Calculated properties

r²SCAN+rVV10 predicts that BaF6 (space group I41/amd) has a net moment of 0.00 μB/atom. r²SCAN+rVV10 gives ScPt2Te4I (space group P3m1) a net moment of 0.00 μB/atom. r2SCAN predicts that cubic CaSiO3 perovskite (space group Pm-3m) has a net moment of 0.00 μB/atom. r²SCAN+rVV10 gives NaGeCl3 (space group R3c) a net moment of 0.00 μB/atom.